Calculated properties

1. 15R-SiC, (0001) plane strained biaxially by +1.2%: PET-OMAD-S+D3(BJ) (machine-learned potential) strain energy E_s 5.272 meV atom⁻¹, average in-plane normal stress (+ tensile, − compressive) 6.752 GPa
2. ordered Hf0.5Ti0.5GeSi (F222, orthorhombic), (010) plane strained biaxially by +1.6%: CHGNet 0.3.0 (machine-learned potential) strain energy E_s 3.382 meV atom⁻¹, average in-plane normal stress (+ tensile, − compressive) 2.069 GPa
3. Ba2AgAuBi2 (P-6m2, hexagonal), uniaxially strained by -3% along [0001], zero transverse strain: PET-OMat-S (machine-learned potential) strain energy E_s 3.362 meV atom⁻¹, σ_uniaxial (tensile > 0) -1.005 GPa
4. Nb2WMoSe8 (Pmm2), -0.75% uniaxial strain along [001]: PBE+D3(BJ) strain energy E_s 0.580 meV atom⁻¹, σ_uniaxial (tensile > 0) -1.176 GPa